DFT results

(110) Ir2CoPt surface in P4mm, d_slab = 3.8 Å / vdW-DF2 (remark: doubtful: it includes the strain energy of another functional's geometry) / surface energy per unit area 1.77 J m⁻²